First-principles data

Formula	Symmetry	Method	Largest lasting moment of a d shell in the paramagnet [μB]	Largest instantaneous moment of a d shell [μB]	Mass enhancement of the quasiparticles
Rh₂Ni₃	Immm	PBEsol+DMFT	0.252	1.265	1.666